Simulation summary

Compound	Symmetry	System	Theory	Remark	Result	experiment
Hf3Co8Ga	R3m, No. 160	-	r2SCAN	-	mean atomic volume 13 A^3/atom	-
HfPtGa	P-62c, No. 190	-	r2SCAN	-	B0 179 GPa	-
strontium peroxide	I4/mmm, No. 139	-	r2SCAN	-	B0 86 GPa	-
Y2CoRu3	R-3m, No. 166	-	r²SCAN+DMFT at 600 K with a fixed double counting, paramagnetic	-	energy gap from paramagnetic DMFT 0.0 eV; effective mass enhancement from dynamical mean-field theory 1.34; DMFT Sommerfeld coefficient per mole of formula units 17.3 mJ/(mol K²); max. local √⟨m_z²⟩ (DMFT) 1.51 μ_B; largest long-time local moment (z component, paramagnetic DMFT) 0.36 μ_B	-
alpha-Hg3S2Cl2	I213, No. 199	-	HSE06	-	calculated direct gap Eg^dir 3.15 eV; calculated SOC-corrected band gap 3.12 eV	optical gap = 3.2 eV, band gap = 2.56 eV (indirect)
Hf2Fe3Si	P63/mmc, No. 194	-	r²SCAN+rVV10	-	maximum local magnetic moment 2.06 μ_B; saturation magnetization 0.61 T; Fermi-level spin polarization magnitude 13 %; energy of the lowest non-ferromagnetic order relative to the ferromagnetic state 10 meV per magnetic atom	-
EuSnI4 (1 0 0) surface	P2/m, No. 10	-	r2SCAN	-	specific surface energy 0.0 J/m2	-
Mn3Co4Al	Im-3m, No. 229	-	r2SCAN	-	density 7.79 g/cm^3; energy above the convex hull of competing phases 41 meV/atom; cohesive energy 4.26 eV per atom; DOS at the Fermi level 0.51 per eV per atom	-
Fe5(PO4)4	P-1, No. 2	double counting: fixed, bands: pbesol, kelvin: 600	PBEsol+DMFT at 600 K with a fixed double counting	-	proportion of states on the magnetic ions at the poorer edge of the DMFT band gap, defined as 0 if the gap is absent or set by a broad band 7 %	-
δ-tantalum nitride	-	double counting: following, bands: r2scan, kelvin: 600	r²SCAN+DMFT at 600 K	-	proportion of states on the magnetic ions at the poorer edge of the DMFT band gap, defined as 0 if the gap is absent or set by a broad band 0.00 %	-
LiAl2Te3I	Cm	-	r²SCAN+rVV10	-	modulus of rigidity (G) 12 GPa; Young's modulus E 31 GPa	-
SrMnN2	Pbca, No. 61	-	r2SCAN	-	B0 100 GPa	-
Pb2TeS	R-3m	-	HSE06	-	calculated band gap 1.0 eV	-
Li6MgNi7O16	P-1, No. 2	-	r2SCAN	the magnetic order is undecided	total magnetic moment per atom 0.0 μB/atom	-
CaLa2CoO6	R-3	-	HSE06	-	calculated direct gap Eg^dir 3.15 eV	-
K2PtAs2	Cmcm, No. 63	-	r2SCAN	-	calculated band gap 0.5 eV	-
Ti2VPt5	P4/mmm, No. 123	u: 4.9, double counting: fixed, bands: r2scan, kelvin: 600	r²SCAN+DMFT at 600 K with U = 4.9 eV and a fixed double counting, paramagnetic	-	energy gap from paramagnetic DMFT 0.0 eV; largest long-time local moment (z component, paramagnetic DMFT) 1.23 μ_B; max. local √⟨m_z²⟩ (DMFT) 2.194 μ_B	-
Ba2VSi2O8	P4bm, No. 100	-	r2SCAN	-	B0 90 GPa	-
Mn2V3O8	C2/m, No. 12	-	r2SCAN	-	calculated band gap 0.2 eV	-
FeNiSb4	P2/m, No. 10	-	PBEsol+DMFT at 600 K with a fixed double counting, paramagnetic	-	energy gap from paramagnetic DMFT 0.0 eV; effective mass enhancement from dynamical mean-field theory 2.12; DMFT Sommerfeld coefficient per mole of formula units 21.3 mJ/(mol K²); max. local √⟨m_z²⟩ (DMFT) 1.78 μ_B; long-time local moment from DMFT 0.73 μ_B	-
Ti4O5	I4/m, No. 87	-	DFT (HSE06)	-	HSE06 starting-point band gap for G0W0 1.07 eV	-
Ti3Ga2O	P4132, No. 213	-	r2SCAN	-	density 6.25 g/cm^3; energy above the convex hull of competing phases -28 meV/atom; cohesive energy 5.08 eV per atom; DOS at the Fermi level 0.22 per eV per atom	-
CdPtSeO6	P-31c, No. 163	-	r²SCAN+rVV10	-	formation energy -0.9 eV per atom	-
Rb3Au2Br	P4/mmm, No. 123	-	r2SCAN	-	total magnetic moment per atom 0.0 μB/atom	-